Calculated properties

180° polarization domain wall on (10-10) in wurtzite-structure Al<sub>0.667</sub>Sc<sub>0.167</sub>Y<sub>0.167</sub>N, IDB* zigzag wall, one random alloy configuration, 216-site supercell | r2SCAN+rVV10 | mean bond length d<sub>av</sub> of Al away from the domain wall: 1.920 Å | mean bond length d<sub>av</sub> of Sc away from the domain wall: 2.114 Å | mean bond length d<sub>av</sub> of Y away from the domain wall: 2.251 Å | average aluminum bond length at the domain wall: 1.913 Å | average scandium bond length at the domain wall: 2.125 Å | average yttrium bond length at the domain wall: 2.254 Å
anatase TiO<sub>2</sub>:Al (2 Al replacing Ti, 1 O vacancy, 8-formula-unit cell), most stable configuration found, (001)-oriented film, -2% in-plane biaxial strain, P1 symmetry | r2SCAN+rVV10 (remark: not checked against measurements; the anatase cell is partly reconstructed; functionals give different forms of the anatase cell) | average Al bond length: 1.823 Å | shortest Al bond length: 1.774 Å | Al effective coordination number: 4.7 | largest deviation of Al from its ideal lattice site: 0.29 Å | average Ti bond length: 1.946 Å | shortest Ti bond length: 1.791 Å
La/Al co-doped SrTiO<sub>3</sub> perovskite (1 La replacing Sr and 1 Al replacing Ti per 4 f.u.), most energetically favorable configuration examined, (111) film epitaxially constrained to the SrRuO<sub>3</sub> lattice, symmetry P1 | r2SCAN+rVV10 (remark: not checked against measurements; for one orientation of the dopants) | average Al bond length: 1.930 Å | shortest Al bond length: 1.917 Å | Al effective coordination number: 6 | largest deviation of Al from its ideal lattice site: 0.01 Å | largest deviation of O from its ideal lattice site: 0.32 Å
180° polarization domain wall on (10-10) in wurtzite-structure Al<sub>0.833</sub>Sc<sub>0.083</sub>B<sub>0.083</sub>N, IDB* zigzag wall, one random alloy configuration, 216-site supercell | r2SCAN+rVV10 | mean bond length d<sub>av</sub> of Al away from the domain wall: 1.892 Å | mean bond length d<sub>av</sub> of Sc away from the domain wall: 2.087 Å | mean bond length d<sub>av</sub> of B away from the domain wall: 1.602 Å | average aluminum bond length at the domain wall: 1.889 Å | average scandium bond length at the domain wall: 2.071 Å | average boron bond length at the domain wall: 1.565 Å
180° polarization domain wall on (10-10) in wurtzite-structure Al<sub>0.833</sub>Mg<sub>0.111</sub>Ta<sub>0.056</sub>N, IDB* zigzag wall, one random alloy configuration, 216-site supercell | r2SCAN+rVV10 | mean bond length d<sub>av</sub> of Al away from the domain wall: 1.898 Å | mean bond length d<sub>av</sub> of Mg away from the domain wall: 2.044 Å | mean bond length d<sub>av</sub> of Ta away from the domain wall: 1.949 Å | average aluminum bond length at the domain wall: 1.892 Å | average magnesium bond length at the domain wall: 2.043 Å | average tantalum bond length at the domain wall: 2.014 Å
180° polarization domain wall on (10-10) in wurtzite-structure Al<sub>0.583</sub>Sc<sub>0.417</sub>N, IDB* zigzag wall, one random alloy configuration, 216-site supercell | r2SCAN+rVV10 | mean bond length d<sub>av</sub> of Al away from the domain wall: 1.914 Å | mean bond length d<sub>av</sub> of Sc away from the domain wall: 2.096 Å | average aluminum bond length at the domain wall: 1.910 Å | average scandium bond length at the domain wall: 2.096 Å
TiO<sub>2</sub>:Al (rutile, 2 Al_Ti + 1 V_O in 16 f.u.), most energetically favorable configuration examined, (110) film epitaxially constrained to the MoO<sub>2</sub> lattice, symmetry C2 | r2SCAN+rVV10 (remark: not checked against measurements; the rutile cell can't hold a distortion that may lower it; for one orientation of the dopants) | average Al bond length: 1.840 Å | shortest Al bond length: 1.802 Å | Al effective coordination number: 4.9 | largest deviation of Al from its ideal lattice site: 0.31 Å | average Ti bond length: 1.916 Å | shortest Ti bond length: 1.723 Å
rutile-structured TiO<sub>2</sub> with 1 aluminum substituted for titanium and 1 interstitially incorporated hydrogen per 8 formula units, most stable configuration found, (001)-oriented film, +2% in-plane biaxial strain, P1 symmetry | r2SCAN+rVV10 (remark: not checked against measurements) | average Al bond length: 1.926 Å | shortest Al bond length: 1.886 Å | Al effective coordination number: 5.9 | largest deviation of Al from its ideal lattice site: 0.02 Å | average Ti bond length: 1.949 Å | shortest Ti bond length: 1.805 Å
the 180° domain wall on (11-20) in wurtzite AlP, the armchair inversion boundary, at +3% biaxial strain across the polar axis | r2SCAN+rVV10 | mean bond length d<sub>av</sub> of Al away from the domain wall: 2.406 Å | average aluminum bond length at the domain wall: 2.403 Å | mean bond length of Al at the moving wall's transition state: 2.395 Å
α-PbO<sub>2</sub>-type TiO<sub>2</sub> supercell of 8 formula units with 1 Ti replaced by Al and another 1 by Sb, stress-free C2 structure, lowest-energy arrangement identified | r2SCAN+rVV10 (remark: not checked against measurements; the α-PbO2-type cell's phonons weren't tested) | average Al bond length: 1.919 Å | Al effective coordination number: 5.8 | average Ti bond length: 1.945 Å | Ti effective coordination number: 5.7 | average Sb bond length: 1.981 Å | Sb effective coordination number: 6
180° polarization domain wall on (10-10) in wurtzite-structure Al<sub>0.833</sub>Ca<sub>0.083</sub>Hf<sub>0.083</sub>N, IDB* zigzag wall, one random alloy configuration, 216-site supercell | r2SCAN+rVV10 | mean bond length d<sub>av</sub> of Al away from the domain wall: 1.909 Å | mean bond length d<sub>av</sub> of Ca away from the domain wall: 2.263 Å | mean bond length d<sub>av</sub> of Hf away from the domain wall: 2.068 Å | average aluminum bond length at the domain wall: 1.901 Å | average calcium bond length at the domain wall: 2.279 Å | average hafnium bond length at the domain wall: 2.099 Å
the 180° domain wall on (10-10) in wurtzite Al0.833Yb0.167N, the zigzag inversion boundary IDB*, one random arrangement of 216 sites | r2SCAN+rVV10 | mean bond length d<sub>av</sub> of Al away from the domain wall: 1.909 Å | mean bond length d<sub>av</sub> of Yb away from the domain wall: 2.171 Å | average aluminum bond length at the domain wall: 1.902 Å | average ytterbium bond length at the domain wall: 2.223 Å
180° polarization domain wall on (21-30) in wurtzite-structure AlN, an IDB* broken by a kink at every 2.5 cells, which steps forward by shifting these kinks along, with both directions across the polar axis strained by +2% | r2SCAN+rVV10 | mean bond length d<sub>av</sub> of Al away from the domain wall: 1.908 Å | average aluminum bond length at the domain wall: 1.904 Å | mean bond length of Al at the moving wall's transition state: 1.911 Å
α-PbO2-type TiO2 with 2 Al for Ti and 2 Sb for Ti in 8 formula units, lowest arrangement found, stress-free, space group C2/c | r2SCAN+rVV10 (remark: not checked against measurements; the α-PbO2-type cell's phonons weren't tested) | average Al bond length: 1.912 Å | Al effective coordination number: 5.9 | average Ti bond length: 1.950 Å | Ti effective coordination number: 5.8 | average Sb bond length: 1.983 Å | Sb effective coordination number: 6